First-principles data

Si(110) surface with all other surface sites capped by H, reaction Sb(CH3)3(g) → Sb(CH3)2* + CH3* (dissociative adsorption) at two bonded surface atoms (bare Si and bare Si), 1.25 nm² supercell by r2SCAN+rVV10 → zero-point correction to E_a from the adsorbed state -0.13 eV, ZPE correction to the apparent activation barrier, measured from the separated reactants -0.10 eV, zero-point energy correction to the adsorption energy before reaction 0.04 eV, ZPE contribution to the overall reaction energy, from the separated reactants to the product 0.04 eV